Computed values

HSE06@PBE gives zircon-type ZrSiO₄ (+1% biaxial strain in the (100) plane) a computed direct band gap of 7.089 eV.